Computed values

zincblende silicon carbide, vanadium substituting for Si, in its lowest form at each charge | HSE06 (remark: not checked against measurements) | minimum principal component of the elastic dipole tensor for q = 0 (positive = expansive) 4.6 eV | median of the three elastic dipole tensor eigenvalues for the defect with charge 0 (positive when the crystal tends to expand) 4.6 eV | elastic dipole tensor, max. principal value (q = 0, > 0 for expansion) 7.1 eV